We ran DFT-LDA on CrHfN2 (space group I41/amd) and found that its DOS within ~0.4 eV of EF is 0.375 states/eV per atom, its electron spin polarization in an energy window around EF is 1.08 %, its highest spin magnetic moment among all atomic sites is 2.120 μ_B, its magnetocrystalline anisotropy energy (MAE, easy axis positive) is -0.022 meV atom⁻¹, its E_MCA/V (easy axis positive) is -0.356 MJ/m³ and its orbital magnetic moment μL of the most magnetic species is -0.015 μ_B. We ran optB88-vdW on Fe2CoPt (space group P-6m2) and found that its magnetic moment is 1.8 μB/atom. We ran r²SCAN on Pb3SeSI2 (space group P2/m) ((2+2) SL) and found that its mass density is 6.384 g/cm³, its mean distance to the closest neighbouring atom is 2.968 Å, its lattice constant a is 8.385 Å, its lattice parameter b is 4.350 Å, its lattice parameter c is 14.27 Å and its β angle of the conventional unit cell is 99.54 degrees. When TiGeO4 (space group I41/a) is calculated with GGA-PBEsol, the volume per atom is 9 Å3/atom.